DFT results

Zr(NEtMe)4 adsorbed on bare Ir(111), adsorbed as the whole molecule, 0.63 per square nanometre / rev-vdW-DF2 (remark: the same calculation in r2SCAN+rVV10 missed its lab check) / electronic adsorption energy ΔE_ads, exothermic negative: -3.27 eV
SiMe3(NMe2) adsorbed on a free monolayer of WS2, adsorbed as the whole molecule, 0.72 per square nanometre / rev-vdW-DF2//r2SCAN+rVV10 (remark: not checked against measurements) / electronic adsorption energy ΔE_ads, exothermic negative: -0.53 eV
H2 adsorbed on hydroxylated anatase TiO2(001), with 4.7 terminal OH per nm², coverage 0.78 per nm², intact / rev-vdW-DF2//r2SCAN+rVV10 (remark: not checked against measurements; the real surface's reconstruction is left out) / electronic adsorption energy ΔE_ads, exothermic negative: -0.08 eV
NH3 adsorbate on α-quartz SiO2(0001) with 9.7 F atoms nm⁻², adsorbed as the whole molecule, 0.70 per square nanometre / CCSD(T)-corrected RPA+rSE//r2SCAN+rVV10 (remark: not checked against measurements) / electronic adsorption energy ΔE_ads, exothermic negative: -0.56 eV
BuNH2 adsorbed on hydroxylated monoclinic ZrO2(-111), with 4.5 bridging OH per nm², coverage 0.75 per nm², intact / HSE06-D3//r2SCAN+rVV10 (remark: not checked against measurements; a bond of the surface opens) / electronic adsorption energy ΔE_ads, exothermic negative: -1.72 eV
HBr on fluorinated wurtzite ZnO(10-10) with 11.9 F/nm², adsorbed as the whole molecule, 0.75 per square nanometre / rev-vdW-DF2//r2SCAN+rVV10 (remark: not checked against measurements; the surface is metastable, as it has a lower form; at best metastable, as a reacted form is lower in r2SCAN+rVV10) / electronic adsorption energy ΔE_ads, exothermic negative: -0.30 eV
Ru(PF3)5* on O-precovered Ru(0001), 7.5 O nm⁻², simulation cell of 1.59 nm² in the surface plane / rev-vdW-DF2 (remark: this method missed its lab check on clean surfaces) / adsorbate binding energy (negative = attractive): -0.68 eV / E_ads − E_ads(clean surface), positive if weaker: -0.18 eV
AlH2(CH3) adsorbed on Al-terminated γ-TiAl(110) / RPBE//rev-vdW-DF2 (remark: the same calculation in rev-vdW-DF2 missed its lab check) / adsorbate binding energy (negative = attractive): -1.50 eV / formation energy relative to Al(s), CH4(g) and H2(g): 0.05 eV
Hacac adsorbed on Ni/Si-terminated NiSi(111), Hacac: acetylacetone (enol) / r2SCAN+rVV10//rev-vdW-DF2 (remark: the same calculation in rev-vdW-DF2 missed its lab check) / adsorbate binding energy (negative = attractive): -2.15 eV / formation energy (gas-phase references: CH4, H2O, H2): 3.87 eV
atomic F adsorbed on θ-TaN(0001), with a full layer of NH in the places of the next N, 1.12 adsorbates per nm² / vdW-DF2 (remark: not checked against measurements; an idealized termination; at best metastable, as a reacted form is lower in r2SCAN+rVV10; a bond of the surface opens) / electronic adsorption energy ΔE_ads, exothermic negative: -4.02 eV / E_ad referenced to 0.5 F2: -3.11 eV
CHCOH adsorbed on the Rh (111) facet / rev-vdW-DF2 (remark: this method missed its lab check) / adsorbate binding energy (negative = attractive): -3.49 eV / formation energy (gas-phase references: CH4, H2O, H2): 2.01 eV
Cl2/hydroxylated m-HfO2(-111), OH density 2.3 nm⁻² terminal and 2.3 nm⁻² bridging, adsorbed as the whole molecule, 0.76 per square nanometre / HSE06-D3//r2SCAN+rVV10 (remark: not checked against measurements) / electronic adsorption energy ΔE_ads, exothermic negative: -0.65 eV